DFT results

TASK gives (Al_Ga + F) near the a-SiO2/a-InGaZnO4 interface (model 2) (6.4 Å into the a-InGaZnO4 from interface 1) (remark: one site in one model; a metastable level in HSE06; the glass itself may hold the carrier; includes a wider rearrangement of the stack; its depth differs with its charge; the same calculation in HSE06 missed its lab check) a trap energy E_T − E_V for the +2/+1 transition, with respect to the a-InGaZnO4 valence band of 0.37 eV.
HISS gives near-interface Sn_Ga plus H in an a-Al2O3/a-InGaZnO4 stack (0.6 Å into the a-InGaZnO4 from interface 1) (remark: one site in one model; the glass itself may hold the carrier; includes a wider rearrangement of the stack; the same calculation in HSE06 missed its lab check) a trap energy E_T − E_V for the +2/0 transition, with respect to the a-InGaZnO4 valence band of 3.33 eV.